Computed values

We ran optB88-vdW//rev-vdW-DF2 on the CH₃CH₂I adsorbate on W(110) (remark: the same calculation in rev-vdW-DF2 missed its lab check on binding energies) and found that its Gibbs free energy change on adsorption (harmonic) at 200 °C and 10 Pa is -0.12 eV, its Gibbs free energy change on adsorption (harmonic) at 300 °C and 10 Pa is 0.12 eV and its Gibbs free energy change on adsorption (harmonic) at 400 °C and 10 Pa is 0.36 eV. When a Zn atom (bonded to 4 O; 3.73 Å from the defect) at an O vacancy holding one H (charge +1; as H on metal; the missing O was bonded to 1 In, 1 Ga and 1 Zn; nearest metals Zn at 1.8 Å, Ga at 2.2 Å, In at 2.2 Å, Ga at 3.2 Å and Zn at 3.7 Å) in amorphous InGaZnO4 of low density (4.75 g/cm³) is calculated with r²SCAN (remark: not checked against measurements; a learned potential made the glass; without the cell's charged background, about 0.2 eV higher per unit of positive charge; with the core hole its sign may differ), the initial-state Zn 1s core-level shift (CLS) from the mean Zn binding energy in the defect-free film is 0.19 eV and the Zn 1s binding energy shift without final-state effects, relative to the same atom in the absence of the defect is 0.13 eV. We ran rev-vdW-DF2 on the band of the antisymmetric deformation of SiH3 bonded to Si (2 modes per cell) at the reacting site after the step Si2H6(g) → Si2H5* + H* (at the two atoms of one dimer (bare Si and bare Si)) on Si (001) (2×1 phase, H-capped elsewhere) (simulation cell of 2.4 nm²) (remark: the product may have lower forms) and found that its intensity-weighted mean harmonic frequency is 905 cm-1. When an O atom (neighbours Ga at 1.83 Å (which has 2 O), Ga at 1.86 Å (4 O), Ga at 1.93 Å (5 O); 2.95 Å from the defect) at an O vacancy holding one H (charge 0; as H on metal; the missing O was bonded to 2 Ga and 1 Zn; nearest metals Ga at 1.6 Å, Ga at 1.9 Å, Zn at 2.5 Å, Zn at 3.0 Å and Zn at 3.3 Å) in a-GaZnO (Ga:Zn = 1:1) is calculated with HSE06 on r2SCAN geometries (remark: not checked against measurements; a learned potential made the glass; this form is never the stable one in HSE06), the Fermi contact coupling A_iso of ¹⁷O is -41.4 MHz, the principal ¹⁷O hyperfine coupling constant of smallest magnitude is -27.6 MHz, the ¹⁷O hyperfine tensor eigenvalue of second-largest magnitude is -28.7 MHz and the ¹⁷O hyperfine tensor eigenvalue of greatest magnitude is -67.9 MHz.